Computed values

At the r2SCAN+SOC level, the (110) surface of ZrTiPdIn (P4mm) (6.4 Å film) shows a γ_surf of 1.40 J/m2.